First-principles data

Task: estimate the optB86b-vdW result for TiNb3S5Se3 (P3m1) (remark: doubtful: it includes the strain energy of another functional's geometry).
Answer: energy of formation -1.1 eV/atom

Task: estimate the r2SCAN+rVV10 result for CaTlI3 (P21/m).
Answer: energy of formation -1.6 eV/atom

Q: What does HSE06 hybrid DFT give for AlAuCaSr (#38) (remark: doubtful: it includes the strain energy of another functional's geometry)?
A: The energy of formation is -0.4 eV/atom.

Q: What does PET-OMat-S (machine-learned potential) give for Ba2Al3NiGe4 (C222)?
A: The energy of formation is -0.4 eV/atom.

Task: estimate the r2SCAN meta-GGA result for Co2Ta (#65).
Answer: energy of formation -0.1 eV/atom

Q: What does r2SCAN meta-GGA give for AlInIr2 (#123)?
A: The energy of formation is -0.6 eV/atom.

Task: estimate the rev-vdW-DF2 result for Ti5Te (C2/m) (remark: doubtful: it includes the strain energy of another functional's geometry).
Answer: energy of formation -0.2 eV/atom

Task: estimate the SCAN result for SnSi2Ge2 (#8) (remark: doubtful: it includes the strain energy of another functional's geometry).
Answer: energy of formation 0.1 eV/atom

Task: estimate the LAK result for SnLi2S3 (#44) (remark: doubtful: it includes the strain energy of another functional's geometry).
Answer: energy of formation -1.1 eV/atom

Q: What does r2SCAN meta-GGA give for WHf3C4 (#221)?
A: The energy of formation is -0.8 eV/atom.

Q: What does vdW-DF3-opt2 give for CsSrInI6 (P312) (remark: doubtful: it relaxed to a cell whose proportions differ from the given one's by over 8%)?
A: The energy of formation is -1.4 eV/atom.

Q: What does MS-B86bl give for In2Rh3S2 shandite (remark: doubtful: it includes the strain energy of another functional's geometry)?
A: The energy of formation is -0.5 eV/atom.

Q: What does r2SCAN meta-GGA give for Ga2InScN4 (#82)?
A: The energy of formation is -0.8 eV/atom.

Task: estimate the DFT (PBEsol) result for Zn2ZrMg (#123).
Answer: energy of formation -0.2 eV/atom

Q: What does rev-vdW-DF2 give for Au4H4SeS3 (#8) (remark: doubtful: it includes the strain energy of another functional's geometry)?
A: The energy of formation is -0.1 eV/atom.

Task: estimate the r2SCAN meta-GGA result for ScCa3Ba4Sb4 (#121).
Answer: energy of formation -1.0 eV/atom